Relaxed structures from a DFT study of interstitial Cu at the Cd core of the Frank partial of interstitial type in CdTe (F-43m)

They can include metastable forms and reference structures, such as a clean host or a free molecule. Learned potentials proposed many of the starting structures, and made any amorphous part.

The defect in the dipole's cell (Cd312CuTe312, charge +1), relaxed in r2SCAN:
625
Lattice="24.1519 -24.6526 0.0031 23.9229 24.6526 -0.1369 0 0 18.5481" pbc="T T T"
Cd 36.186 -8.02 -0.059
Cd 39.047 -4.897 -0.074
Cd 37.029 0.199 -0.059
Te 25.303 3.313 -0.054
Te 33.548 3.287 -0.066
Cd 28.019 4.241 -0.053
Cd 35.87 4.993 -0.079
Te 19.866 7.135 -0.064
Te 28.043 7.093 -0.091
Cd 22.589 8.01 -0.078
Cd 17.421 12.178 -0.078
Cd 30.63 -14.748 -0.033
Te 14.686 -12.539 0
Te 30.649 -11.927 -0.036
Cd 33.416 -11.318 -0.036
Cd 25.303 -10.853 -0.041
Te 17.358 -8.417 -0.018
Te 33.398 -8.45 -0.039
Cd 12.053 -8.166 0.01
Te 25.337 -8.012 -0.041
Cd 19.931 -7.168 -0.032
Cd 28.036 -7.115 -0.04
Te 12.222 -5.339 0.039
Cd 6.77 -5.109 -0.001
Te 36.141 -5.005 0.039
Te 19.96 -4.307 -0.029
Te 28.09 -4.263 -0.037
Cd 30.816 -3.419 -0.014
Cd 22.632 -3.31 -0.035
Te 22.61 -0.452 -0.04
Te 30.848 -0.54 -0.008
Cd 17.05 0.309 -0.036
Cd 33.578 0.313 0.007
Cd 25.324 0.461 -0.029
Te 17.015 3.325 0.016
Cd 19.741 4.251 -0.038
Te 11.859 8.563 0.019
Cd 14.697 8.772 -0.033
Te 14.64 11.647 -0.049
Cd 11.823 5.803 0.289
Cd 37.858 1.949 1.805
Te 8.087 1.554 1.997
Te 43.126 -2.361 2.113
Cd 13.668 -1.041 2.085
Cd 45.511 2.396 2.122
Cd 34.561 8.685 2.133
Cd 24.127 23.226 2.134
Cd 43.048 -5.169 2.187
Te 16.002 -4.685 2.227
Cd 40.525 -1.361 2.179
Cd 8.061 -1.244 2.213
Te 40.606 1.422 2.213
Cd 5.388 2.395 2.167
Te 12.86 4.115 2.228
Cd 32.133 4.285 2.237
Te 37.428 4.647 2.245
Cd 40.038 5.798 2.164
Te 23.96 7.077 2.242
Te 32.105 7.182 2.199
Cd 26.663 8.019 2.227
Te 26.729 10.867 2.206
Te 18.648 11.073 2.243
Te 34.688 11.53 2.167
Cd 21.378 11.86 2.223
Cd 29.396 11.891 2.189
Te 21.418 14.698 2.2
Te 29.459 14.744 2.177
Cd 24.111 15.599 2.187
Cd 16.114 15.99 2.23
Cd 32.043 15.959 2.175
Te 24.111 18.431 2.162
Cd 26.765 19.414 2.165
Te 24.22 -23.257 2.258
Te 21.39 -19.445 2.282
Cd 24.016 -18.428 2.277
Te 16.028 -16.048 2.308
Te 31.93 -15.743 2.275
Te 23.963 -15.602 2.28
Cd 18.627 -14.89 2.289
Cd 26.62 -14.643 2.275
Te 34.692 -12.339 2.307
Te 18.66 -12.062 2.294
Cd 13.289 -11.753 2.317
Te 26.628 -11.813 2.28
Cd 29.326 -10.954 2.282
Cd 21.272 -10.924 2.283
Te 37.445 -9.036 2.289
Te 13.427 -8.915 2.348
Te 21.312 -8.079 2.283
Te 29.346 -8.118 2.279
Cd 15.943 -7.543 2.268
Cd 32.091 -7.403 2.288
Cd 23.979 -7.083 2.282
Te 8.226 -5.864 2.294
Te 40.293 -5.842 2.254
Te 32.087 -4.538 2.291
Te 24.023 -4.233 2.278
Cd 18.555 -3.4 2.29
Cd 26.724 -3.316 2.286
Te 2.841 -2.403 2.301
Te 18.499 -0.514 2.289
Te 26.741 -0.462 2.282
Cd 29.459 0.446 2.313
Cd 21.198 0.47 2.275
Te 21.161 3.331 2.279
Te 29.436 3.305 2.259
Cd 23.896 4.226 2.268
Cd 15.648 4.589 2.258
Te 5.057 5.208 2.258
Cd 7.701 6.1 2.265
Te 15.84 7.51 2.273
Cd 18.594 8.214 2.255
Cd 13.346 12.737 2.269
Cd 10.801 -4.605 2.354
Cd 34.855 -3.91 2.402
Te 10.874 -1.766 2.449
Te 34.676 -0.998 2.427
Cd 10.541 9.484 2.368
Cd 36.962 -0.068 3.827
Te 38.968 -2.053 4.391
Cd 44.409 -1.427 4.439
Cd 11.781 5.475 4.437
Cd 25.521 -22.243 4.532
Cd 38.902 -4.854 4.52
Te 4.018 1.44 4.466
Te 44.374 1.381 4.484
Cd 8.977 2.361 4.527
Te 41.418 5.069 4.499
Te 28.044 7.092 4.543
Te 35.942 7.971 4.483
Cd 30.718 8.113 4.514
Cd 38.493 9.287 4.484
Te 22.684 10.861 4.54
Te 30.764 10.983 4.507
Cd 25.376 11.798 4.525
Cd 33.298 12.324 4.489
Te 25.432 14.641 4.505
Cd 28.095 15.64 4.494
Cd 20.133 15.689 4.522
Te 20.155 18.509 4.51
Te 28.111 18.48 4.474
Cd 22.838 19.405 4.492
Te 22.879 22.233 4.458
Te 25.305 -19.418 4.588
Cd 20.103 -18.518 4.618
Cd 27.941 -18.446 4.581
Te 20.016 -15.71 4.611
Te 27.924 -15.625 4.589
Cd 30.608 -14.771 4.577
Cd 22.646 -14.654 4.603
Te 14.696 -12.529 4.626
Te 30.626 -11.95 4.599
Te 22.636 -11.823 4.605
Cd 33.386 -11.326 4.629
Cd 17.25 -11.234 4.603
Cd 25.305 -10.852 4.602
Te 9.506 -9.487 4.635
Te 33.35 -8.479 4.61
Te 17.339 -8.388 4.588
Te 25.34 -8.012 4.602
Cd 36.13 -7.973 4.621
Cd 19.928 -7.18 4.602
Cd 28.04 -7.112 4.603
Cd 6.8 -5.074 4.59
Te 19.968 -4.319 4.59
Te 28.091 -4.261 4.607
Cd 14.689 -3.94 4.62
Cd 30.826 -3.428 4.615
Cd 22.636 -3.31 4.593
Te 6.835 -2.244 4.556
Cd 4.151 -1.379 4.591
Te 22.62 -0.454 4.585
Cd 17.097 0.407 4.615
Cd 25.334 0.462 4.596
Cd 41.747 2.282 4.639
Te 25.31 3.313 4.585
Te 33.559 3.346 4.558
Te 16.967 3.364 4.577
Cd 28.027 4.238 4.577
Cd 19.722 4.25 4.588
Cd 35.861 5.138 4.575
Te 8.975 5.168 4.59
Te 19.864 7.134 4.576
Cd 22.589 8.009 4.561
Te 11.841 8.322 4.62
Cd 14.647 8.738 4.575
Te 14.602 11.608 4.588
Cd 17.387 12.145 4.562
Te 17.387 14.98 4.553
Cd 12.029 -8.12 4.666
Te 12.137 -5.286 4.742
Te 36.079 -5.092 4.679
Te 14.583 -1.081 4.673
Te 30.803 -0.54 4.658
Cd 33.493 0.407 4.683
Te 11.72 1.762 4.927
Cd 11.55 -1.098 5.074
Cd 37.802 2.012 5.347
Te 43.095 -2.347 6.744
Cd 40.479 -1.385 6.687
Te 40.233 -5.809 6.835
Cd 42.987 -5.155 6.812
Te 7.68 1.397 6.79
Te 40.243 1.394 6.817
Cd 45.625 2.389 6.788
Te 37.4 4.411 6.811
Cd 39.913 5.763 6.773
Te 32.095 7.193 6.839
Cd 34.54 8.708 6.812
Te 26.729 10.867 6.843
Te 34.681 11.544 6.819
Cd 29.393 11.895 6.823
Te 21.423 14.691 6.84
Te 29.451 14.746 6.816
Cd 24.115 15.597 6.825
Cd 32.029 15.971 6.809
Te 24.135 18.43 6.808
Cd 26.792 19.416 6.796
Cd 24.16 23.236 6.761
Te 24.331 -23.245 6.893
Te 21.418 -19.455 6.928
Te 29.206 -19.403 6.913
Cd 24.035 -18.423 6.91
Te 16 -16.075 6.937
Te 31.909 -15.712 6.908
Te 23.978 -15.599 6.917
Cd 18.598 -14.901 6.92
Cd 26.638 -14.64 6.914
Te 34.694 -12.399 6.921
Te 18.642 -12.066 6.922
Cd 13.295 -11.771 6.946
Te 26.641 -11.808 6.918
Cd 21.257 -10.932 6.923
Cd 29.339 -10.935 6.918
Te 37.428 -9.062 6.923
Te 21.301 -8.083 6.922
Te 29.374 -8.093 6.918
Cd 15.972 -7.605 6.936
Cd 32.119 -7.337 6.927
Cd 23.969 -7.084 6.917
Te 8.165 -5.853 6.94
Te 16.088 -4.754 6.922
Te 32.162 -4.463 6.925
Te 24.009 -4.234 6.918
Cd 18.601 -3.385 6.909
Cd 26.71 -3.318 6.922
Te 2.877 -2.399 6.897
Cd 8.078 -1.416 6.944
Te 34.992 -0.806 6.935
Te 18.541 -0.507 6.91
Te 26.716 -0.463 6.931
Cd 21.227 0.476 6.902
Cd 5.072 2.439 6.869
Te 21.153 3.337 6.906
Te 29.432 3.308 6.898
Cd 23.888 4.228 6.898
Cd 32.128 4.296 6.864
Cd 7.714 6.148 6.898
Te 23.963 7.078 6.878
Te 15.815 7.495 6.907
Cd 26.665 8.019 6.86
Cd 18.588 8.207 6.894
Cd 10.54 9.407 6.912
Te 18.643 11.063 6.88
Cd 21.376 11.853 6.859
Cd 13.34 12.725 6.913
Cd 16.086 16.024 6.856
Te 13.439 -8.937 6.962
Cd 34.937 -3.761 6.985
Cd 29.426 0.447 6.969
Cd 15.907 4.54 6.967
Cd 10.693 -4.524 7.074
Te 12.981 4.725 7.092
Te 10.753 -1.754 7.591
Te 12.022 2.14 7.634
Cd 37.1 0.097 8.716
Te 14.534 -0.912 8.812
Cd 9.224 2.519 8.794
Te 39.025 -2.05 9.002
Te 44.278 1.389 9.048
Cd 14.662 -3.756 9.149
Cd 44.396 -1.42 9.066
Cd 41.623 2.287 9.133
Te 41.384 5.079 9.084
Te 35.978 7.883 9.086
Cd 30.704 8.124 9.149
Cd 38.494 9.278 9.123
Te 30.759 10.992 9.145
Cd 33.287 12.343 9.135
Te 25.425 14.633 9.146
Cd 28.086 15.627 9.138
Te 20.142 18.53 9.123
Te 28.084 18.464 9.129
Cd 22.828 19.423 9.113
Te 22.877 22.252 9.075
Te 25.298 -19.406 9.238
Cd 20.08 -18.524 9.234
Cd 27.934 -18.433 9.235
Te 20.004 -15.713 9.236
Te 27.931 -15.615 9.238
Cd 30.619 -14.764 9.243
Cd 22.636 -14.663 9.232
Te 30.631 -11.945 9.238
Te 22.635 -11.83 9.237
Cd 33.399 -11.349 9.237
Cd 25.302 -10.853 9.233
Te 33.358 -8.492 9.231
Te 25.338 -8.012 9.233
Cd 36.132 -7.946 9.234
Cd 19.932 -7.169 9.242
Cd 28.037 -7.11 9.231
Cd 38.917 -4.839 9.16
Te 19.959 -4.308 9.245
Te 28.097 -4.258 9.234
Cd 30.828 -3.416 9.228
Cd 22.63 -3.312 9.24
Te 22.602 -0.454 9.236
Cd 17.049 0.309 9.238
Cd 33.592 0.379 9.182
Cd 25.312 0.463 9.243
Te 3.951 1.424 9.229
Te 25.301 3.314 9.219
Te 33.538 3.328 9.188
Cd 19.741 4.25 9.237
Cd 28.018 4.24 9.208
Cd 35.873 5.022 9.156
Te 9.057 5.259 9.206
Te 19.867 7.133 9.212
Te 28.036 7.094 9.183
Cd 22.59 8.009 9.196
Cd 14.697 8.768 9.241
Te 22.68 10.86 9.179
Te 14.64 11.64 9.224
Cd 25.374 11.791 9.163
Cd 17.418 12.184 9.197
Te 17.393 15.015 9.171
Cd 20.14 15.711 9.152
Cd 25.476 -22.228 9.261
Te 14.687 -12.535 9.27
Cd 17.253 -11.264 9.252
Te 9.503 -9.475 9.265
Te 17.358 -8.417 9.255
Cd 12.053 -8.162 9.286
Te 12.222 -5.336 9.314
Cd 6.773 -5.108 9.277
Te 36.083 -5.061 9.273
Te 6.717 -2.289 9.263
Cd 4.057 -1.396 9.253
Te 30.869 -0.531 9.264
Te 17.014 3.324 9.289
Te 11.859 8.557 9.293
Cd 11.824 5.798 9.562
Cd 37.759 1.98 10.473
Cd 40.495 -1.376 11.298
Te 8.096 1.553 11.273
Cd 43.002 -5.15 11.445
Te 43.112 -2.345 11.39
Cd 13.669 -1.038 11.36
Cd 5.397 2.393 11.444
Cd 45.47 2.382 11.393
Cd 39.988 5.773 11.419
Cd 34.575 8.679 11.398
Te 34.691 11.525 11.439
Te 24.107 18.435 11.439
Cd 26.761 19.416 11.441
Cd 24.114 23.226 11.416
Te 24.188 -23.257 11.535
Te 31.928 -15.748 11.549
Cd 26.615 -14.64 11.55
Te 37.432 -9.052 11.54
Cd 15.943 -7.543 11.542
Cd 32.097 -7.387 11.543
Te 40.246 -5.813 11.467
Te 16.002 -4.686 11.501
Te 32.115 -4.512 11.546
Cd 8.063 -1.245 11.49
Te 40.392 1.408 11.485
Te 29.43 3.304 11.527
Te 12.861 4.113 11.504
Cd 23.895 4.227 11.541
Cd 32.108 4.329 11.477
Cd 15.648 4.587 11.533
Te 37.406 4.558 11.48
Te 5.059 5.205 11.533
Cd 7.704 6.095 11.54
Te 23.96 7.077 11.518
Te 32.099 7.209 11.465
Te 15.841 7.507 11.547
Cd 26.662 8.02 11.503
Cd 18.595 8.214 11.529
Te 26.73 10.867 11.483
Te 18.649 11.073 11.515
Cd 21.379 11.863 11.498
Cd 29.395 11.892 11.469
Cd 13.343 12.731 11.539
Te 21.417 14.7 11.473
Te 29.46 14.745 11.455
Cd 24.109 15.602 11.462
Cd 16.092 16.021 11.488
Cd 32.044 15.961 11.457
Te 21.383 -19.453 11.556
Cd 24.008 -18.429 11.553
Te 16.017 -16.067 11.575
Te 23.958 -15.603 11.555
Cd 18.615 -14.901 11.563
Te 34.688 -12.35 11.581
Te 18.658 -12.07 11.567
Cd 13.29 -11.754 11.589
Te 26.628 -11.81 11.555
Cd 21.269 -10.929 11.557
Cd 29.327 -10.943 11.554
Te 13.427 -8.916 11.621
Te 21.312 -8.082 11.557
Te 29.35 -8.105 11.553
Cd 23.98 -7.085 11.556
Te 8.227 -5.863 11.573
Cd 10.803 -4.605 11.631
Te 24.025 -4.235 11.552
Cd 34.888 -3.878 11.606
Cd 18.554 -3.4 11.564
Cd 26.726 -3.319 11.554
Te 2.83 -2.401 11.579
Te 34.863 -0.911 11.576
Te 18.497 -0.514 11.564
Te 26.735 -0.463 11.553
Cd 29.447 0.441 11.566
Cd 21.195 0.47 11.551
Te 21.161 3.331 11.555
Cd 10.54 9.476 11.643
Te 10.876 -1.767 11.726
Cd 37.008 0.013 13.248
Cd 33.377 0.541 13.503
Te 38.998 -2.052 13.603
Cd 44.377 -1.419 13.726
Te 4.016 1.441 13.736
Te 44.284 1.389 13.739
Cd 11.783 5.476 13.713
Te 35.956 7.944 13.741
Te 28.11 18.48 13.748
Te 22.851 22.243 13.737
Cd 25.52 -22.242 13.792
Cd 30.608 -14.768 13.848
Cd 38.914 -4.839 13.773
Te 6.832 -2.243 13.831
Cd 8.984 2.362 13.803
Te 33.526 3.389 13.815
Cd 28.026 4.241 13.844
Cd 35.89 5.104 13.82
Te 41.391 5.069 13.754
Te 28.047 7.093 13.819
Cd 22.589 8.01 13.837
Cd 30.722 8.112 13.799
Cd 14.65 8.737 13.849
Cd 38.496 9.284 13.752
Te 22.684 10.862 13.814
Te 30.767 10.981 13.785
Cd 25.376 11.799 13.8
Cd 17.387 12.153 13.829
Cd 33.305 12.314 13.767
Te 25.431 14.642 13.778
Te 17.383 14.989 13.802
Cd 28.094 15.641 13.771
Cd 20.129 15.7 13.789
Te 20.134 18.521 13.764
Cd 22.819 19.414 13.76
Te 25.307 -19.417 13.858
Cd 20.082 -18.525 13.883
Cd 27.943 -18.444 13.853
Te 20.007 -15.714 13.884
Te 27.924 -15.623 13.861
Cd 22.637 -14.657 13.877
Te 14.697 -12.532 13.898
Te 30.627 -11.947 13.87
Te 22.635 -11.824 13.88
Cd 33.387 -11.324 13.897
Cd 17.25 -11.235 13.874
Cd 25.303 -10.852 13.877
Te 9.509 -9.496 13.911
Te 33.35 -8.476 13.872
Te 17.34 -8.389 13.861
Cd 12.031 -8.124 13.941
Te 25.341 -8.011 13.877
Cd 36.13 -7.974 13.852
Cd 19.929 -7.18 13.874
Cd 28.042 -7.111 13.877
Cd 6.798 -5.073 13.866
Te 36.083 -5.091 13.904
Te 19.97 -4.319 13.863
Te 28.095 -4.257 13.88
Cd 14.69 -3.942 13.895
Cd 30.833 -3.446 13.856
Cd 22.638 -3.309 13.865
Cd 4.147 -1.378 13.865
Te 14.585 -1.083 13.948
Te 22.622 -0.453 13.859
Te 30.811 -0.548 13.916
Cd 17.098 0.407 13.891
Cd 25.334 0.464 13.87
Cd 41.631 2.271 13.867
Te 25.311 3.314 13.859
Te 16.968 3.364 13.853
Cd 19.722 4.251 13.863
Te 8.978 5.168 13.865
Te 19.864 7.135 13.85
Te 11.843 8.323 13.897
Te 14.604 11.606 13.858
Te 12.139 -5.29 14.017
Te 11.726 1.763 14.207
Cd 11.554 -1.097 14.351
Cd 37.683 1.987 14.891
Cd 40.445 -1.352 15.889
Te 43.06 -2.337 16.037
Cd 45.612 2.389 16.004
Cd 39.936 5.781 16.049
Cd 24.153 23.238 16.032
Te 24.32 -23.242 16.147
Te 40.24 -5.818 16.088
Cd 42.996 -5.147 16.079
Te 7.681 1.398 16.062
Te 40.246 1.408 16.138
Cd 5.075 2.443 16.137
Te 37.387 4.49 16.119
Te 32.107 7.177 16.116
Cd 26.667 8.018 16.137
Cd 34.567 8.679 16.084
Te 26.73 10.866 16.117
Te 18.641 11.068 16.148
Te 34.69 11.52 16.09
Cd 21.375 11.856 16.13
Cd 29.396 11.891 16.102
Te 21.419 14.695 16.106
Te 29.452 14.742 16.091
Cd 24.112 15.6 16.096
Cd 16.111 16.013 16.12
Cd 32.031 15.967 16.082
Te 24.128 18.433 16.07
Cd 26.786 19.417 16.066
Te 21.413 -19.454 16.188
Te 29.209 -19.399 16.185
Cd 24.031 -18.423 16.177
Te 15.998 -16.06 16.215
Te 31.911 -15.705 16.18
Te 23.979 -15.598 16.189
Cd 18.599 -14.895 16.195
Cd 26.639 -14.641 16.187
Te 34.696 -12.387 16.195
Te 18.642 -12.061 16.197
Cd 13.297 -11.778 16.22
Te 26.642 -11.808 16.192
Cd 21.257 -10.929 16.197
Cd 29.34 -10.938 16.191
Te 37.447 -9.059 16.159
Te 13.441 -8.943 16.236
Te 21.302 -8.081 16.196
Te 29.376 -8.095 16.195
Cd 15.972 -7.607 16.209
Cd 32.121 -7.356 16.19
Cd 23.969 -7.082 16.191
Te 8.166 -5.856 16.213
Te 16.09 -4.756 16.196
Te 32.127 -4.474 16.204
Te 24.012 -4.231 16.191
Cd 34.869 -3.862 16.188
Cd 18.602 -3.385 16.182
Cd 26.713 -3.316 16.197
Te 2.87 -2.397 16.169
Cd 8.08 -1.415 16.216
Te 18.544 -0.506 16.185
Te 26.729 -0.462 16.198
Cd 21.229 0.476 16.178
Cd 29.436 0.461 16.245
Te 21.155 3.338 16.181
Te 29.428 3.312 16.174
Cd 23.89 4.229 16.174
Cd 32.123 4.282 16.184
Cd 15.907 4.542 16.243
Cd 7.716 6.154 16.171
Te 23.964 7.079 16.153
Te 15.816 7.497 16.183
Cd 18.588 8.21 16.167
Cd 10.542 9.416 16.187
Cd 13.344 12.719 16.182
Cd 10.694 -4.526 16.348
Te 35.162 -0.844 16.415
Te 12.982 4.728 16.368
Te 10.753 -1.756 16.866
Te 12.022 2.144 16.914
Cu 36.64 -2.511 17.729
Te 14.534 -0.912 18.086
Cd 9.221 2.522 18.069
Te 39.107 -2.069 18.322
Cd 44.398 -1.411 18.334
Te 44.348 1.395 18.315
Te 22.876 22.25 18.348
Cd 14.662 -3.757 18.422
Cd 41.713 2.316 18.355
Te 41.399 5.096 18.36
Te 35.973 7.871 18.383
Cd 30.718 8.109 18.431
Cd 38.484 9.271 18.407
Te 30.765 10.98 18.419
Cd 25.372 11.791 18.435
Cd 33.293 12.333 18.401
Te 25.422 14.633 18.416
Te 17.399 15.012 18.445
Cd 28.084 15.627 18.409
Cd 20.149 15.708 18.425
Te 20.148 18.528 18.389
Te 28.081 18.464 18.397
Cd 22.835 19.421 18.384
Cd 25.472 -22.224 18.513
Te 25.299 -19.401 18.505
Cd 20.096 -18.514 18.502
Cd 27.936 -18.427 18.506
Te 20.01 -15.704 18.509
Te 27.941 -15.607 18.51
Cd 22.643 -14.659 18.505
Te 22.636 -11.826 18.51
Cd 17.25 -11.264 18.527
Te 9.506 -9.484 18.535
Te 6.717 -2.289 18.534
Cd 4.058 -1.393 18.52
Te 3.949 1.427 18.493
Te 9.057 5.263 18.48
Te 22.678 10.861 18.451
